First-principles data

| Formula | Symmetry | Case | Functional | Result |
|---|---|---|---|---|
| Ca2GeAs2 | Cmc21 | - | DFT (r2SCAN) | first-order pressure coefficient of the electronic gap -9.4 meV/GPa; calculated band gap volume deformation potential 0.47 eV; calculated dE_g^dir/d ln V -0.79 eV; bulk modulus under hydrostatic loading 49.5 GPa |
| Au1 Ti2 Zr1 | Ama2, no. 40 | - | DFT (r2SCAN) | N(EF) with SOC 0.70 per eV per atom |
| Br5 Sn2 Tl1 | I4/mcm, no. 140 | - | hybrid DFT (HSE06) | calculated smallest direct band-gap energy Eg,dir 3.20 eV; calculated band gap including spin-orbit coupling 2.92 eV; calculated Eg^dir (with SOC) 3.12 eV |
| Ni2 Ru1 V1 | I4̄m2, no. 119 | 99Ru Mössbauer parameters | DFT (r2SCAN) | δ(Ru) relative to metallic Ru 0.07 mm/s; quadrupolar coupling constant at the Ru nucleus 0.26 mm/s; Vzz at the Ru nucleus 3.32 ×10²¹ V/m²; EFG asymmetry (Ru) 0.00 |